Computed values

According to HSE06, rubidium scandium sulfide (RbScS₂) (R3̄m, #166) has a calculated least direct gap of 3.68 eV and a calculated band gap with spin-orbit coupling of 2.73 eV.
According to HSE06, Zn₂SiTe₄ (I4̄2m, #121) has a calculated least direct gap of 2.31 eV and a calculated band gap with spin-orbit coupling of 1.70 eV.